1. ZrSeTe, two-dimensional structure: DFT (r2SCAN) calculated widest gap near the Fermi level 0.208 eV, calculated gap between filled and empty levels 0.208 eV
2. SrGeN₂(001) (space group P2₁/c), t_film = 10.5 Å: r2SCAN+SOC (remark: doubtful: it includes the strain energy of another functional's geometry) surface energy 1.28 J/m2
3. Ga₃Al₃As₂Sb₄ (space group Pmm2), C_As defect, site fraction 1/8: DFT-PBEsol (remark: doubtful) substitution energy 2.20 eV
4. RhCo₂Al₄ (space group R3̄m), neutral Alᵢ defect, 28-atom simulation cell, with respect to the elemental phases: DFT-PBEsol defect formation energy -0.66 eV
5. Ca₃Zn₈In₃ (space group C2/m), neutral Vac_In defect (8-fold site), 28-atom simulation cell, with respect to the elemental phases: vdW-DF2 (remark: doubtful: it includes the strain energy of another functional's geometry) defect formation energy -0.17 eV
6. Ca₆Sn₂O (space group P3̄m1): hybrid DFT (HSE06) calculated band gap 0.42 eV
7. MgCdSSe(110) (space group P4/mmm), t_film = 8.2 Å: r2SCAN+SOC ionization energy 4.99 eV
8. Sc₂SnO₂ (space group I4/mmm): hybrid DFT (HSE06) density of states within about 0.2 eV of the Fermi level 0.161 states/eV per atom
9. Ga₄S₄TeSe (space group Imm2): DFT (r2SCAN) volume 25.5 Å³/atom
10. PbFAt, Ag_Pb defect in a sheet, site fraction 1/8: DFT-PBEsol (remark: doubtful) work function 5.50 eV
11. TaVMoRu (space group P4mm), Re substituting for Mo, 1 in 8: DFT (r2SCAN) lattice constant a 3.107 Å, lattice constant c 6.223 Å, mean distance from the doped site to its 14 nearest neighbours 2.862 Å, change in volume per atom -0.221 %
12. Ba₅Mg₄In₄ (space group P1̄): hybrid DFT (HSE06) density of states within about 0.4 eV of the Fermi level 0.699 states/eV per atom